R-3m Al4C3(0001) on Fd-3m MgAl2O4(111) by r2SCAN+rVV10 with HSE06 band edges → valence-band offset (Al4C3 minus MgAl2O4) 2.82 eV, conduction-band offset (Al4C3 minus MgAl2O4) -2.30 eV
I-4 Ni3P(100) on C2/c Li3TaO4(001), fit 2 by r2SCAN+rVV10 with HSE06 band edges (remark: this method failed a lab check: a barrier's change between two metals on one substrate) → Schottky barrier Φn 2.36 eV, Schottky barrier Φp 3.80 eV